First-principles data

We ran r²SCAN+rVV10 on rescaled rev-vdW-DF2 geometries on atomic nitrogen incorporated interstitially just below the Al-terminated (110) facet of Al₃Ti (adsorbate density 10.0 N nm⁻² (7/cell), lowest-energy subsurface position of the weakest-bound atom for depths down to 2.15 Å, remaining adsorbates on the surface) (remark: the same calculation in rev-vdW-DF2 missed its lab check on pure metals; the layer reconstructs the surface, and other reconstructions may be lower; a whole plane shifted sideways, so it may depend on the slab's size; metastable, as a structure with a displaced host atom lies lower; reference state: metastable, as a structure with a displaced host atom lies over 1 eV lower) and found that its ΔE relative to on-surface N is -0.81 eV.
When atomic nitrogen incorporated interstitially just below the Si-terminated (101̄2) facet of TaSi₂ (adsorbate density 4.9 N nm⁻² (5/cell), lowest-energy subsurface position of the weakest-bound atom for depths down to 2.15 Å, remaining adsorbates on the surface) is calculated with r²SCAN+rVV10 on rescaled rev-vdW-DF2 geometries (remark: the same calculation in rev-vdW-DF2 missed its lab check on pure metals), the ΔE relative to on-surface N is 0.50 eV.
We ran r²SCAN+rVV10 on rescaled rev-vdW-DF2 geometries on subsurface interstitial N under the Pt(111) surface (the most weakly bound atom of an adsorbed layer of 10.6 N atoms/nm² (5 per cell), with the others left on the surface, most stable site up to 2.15 Å deep) (remark: the same calculation in rev-vdW-DF2 missed its lab check on pure metals; reference state: metastable, as a structure with two adatoms bonded lies lower) and found that its ΔE relative to on-surface N is 0.11 eV.
When subsurface interstitial N under the stepped Rh(211) surface (the most weakly bound atom of an adsorbed layer of 9.9 N atoms/nm² (7 per cell), with the others left on the surface, most stable site up to 2.15 Å deep) is calculated with rev-vdW-DF2 (remark: this method missed its lab check on pure metals; a whole plane shifted sideways, so it may depend on the slab's size; reference state: metastable, as a structure with two adatoms bonded lies lower), the ΔE relative to on-surface N is 0.09 eV.